Calculated properties

DFT-r2SCAN gives SrAu2SnSe4 (space group I222) a S-wave velocity of the polycrystalline material of 1.030 km/s and a θ_D from the mean sound velocity of 112.9 K.

DFT-HSE06 predicts that a neutral Bi-on-Te antisite (next to 2 Bi and 1 Sb) in a sheet of Bi2Sb2S3Te3 (20-atom cell) (remark: doubtful) has a total spin magnetic moment of the cell of 0.500 Bohr magnetons and a largest single-site spin moment (m_max) of 0.070 Bohr magnetons.

r²SCAN+SOC gives a Cd dopant on a Ga site (12-fold site) in CaPtGa5 (space group P4/mmm) (1 in 20) an energy of substitution of 0.12 eV.

DFT-HSE06 gives Mo3Al2C (space group P4_132) (remark: doubtful: it includes the strain energy of another functional's geometry) an E_f of -0.19 eV atom⁻¹.